Calculated properties

crystal	space group	system	functional	remark	result	expt.
BiSbTe<sub>3</sub>	-	Cd<sub>Bi</sub> defect in a sheet, substituted fraction x = 1/4	DFT-PBEsol	doubtful	electron work function 5.25 eV	-
LiH (110) surface	Fm-3m	7.0-Å-thick slab	PBE+D4	-	electron affinity χ 1.10 eV	-
ordered BiSbSe<sub>0.5</sub>S<sub>0.5</sub>Te<sub>2</sub>	-	2D sheet	DFT-PBE	-	average nearest-neighbor distance ⟨d<sub>NN</sub>⟩ 2.932 Å; z<sub>max</sub> − z<sub>min</sub> of the atomic positions 7.386 Å; lattice parameter a 4.274 Å; lattice constant b 7.400 Å; mean Se–neighbor distance (3 nearest neighbors) 2.879 Å; mean S–neighbor distance (3 nearest neighbors) 2.753 Å	-
NaCl-type LiI (001) surface	-	11.8-Å-thick slab	DFT (LDA)	-	electron affinity χ 2.08 eV	LiI (Fm-3m): electron affinity = 1.4 eV